amorphous SiO2 with 4.1 OH per 100 Å² of surface, reaction Mo(CO)6 → Mo(CO)5* + CO at a full inhibitor layer of benzotriazole (bound by benzotriazole + OH* → C6H4N3* + H2O; 2.1 per nm²), in-plane cell area 1.45 nm²; r2SCAN+rVV10 (remark: not checked against measurements; one patch of a glass that a learned potential made; the slab has a lower form); TS energy relative to separated reactants 0.66 eV; activation barrier relative to the adsorbed state 1.35 eV; ΔETS, inhibited minus uninhibited surface, each at its best site 0.29 eV; reaction energy with the products still adsorbed, referenced to the separated reactants 0.27 eV; ΔEr for non-interacting reactants going to non-interacting products 0.50 eV